{"compound": "reaction dmpd* → CH3C(CH)CHC(CH2)CH3* + H* on Ru(0001)", "system": "dmpd: 2,4-dimethylpentadienyl", "method": "rev-vdW-DF2", "C-H distance in the transition state (breaking bond) [Å]": 1.56, "magnitude of the transition state's imaginary frequency (rigid slab) [cm-1]": 829, "net Bader charge on the adsorbate in the transition state [e]": -0.71, "zero-point correction to the forward barrier [eV]": -0.13}